Computed values

r²SCAN+rVV10 gives Mg3Sb2As2O6F6 (space group Fmm2) an atomic volume of 13.3 Å^3/atom.